Sc4N3F3 [C2, No. 5] (under uniaxial strain of -1% in the [100] direction) was studied in PBEsol, where its hole effective mass mh* harmonically averaged over directions equals 2.715 mₑ, its energy relative to the unstrained structure equals 0.347 meV per atom and its uniaxial tensile stress (negative in compression) equals -0.842 GPa.

Au2PdIn [P4/mmm, No. 123] (-1% equibiaxial strain in (001)) was studied in PW91, where its density of states within about 0.2 eV of the Fermi energy equals 0.416 states/eV per atom and its mean Fermi speed equals 7.201 10⁵ m/s.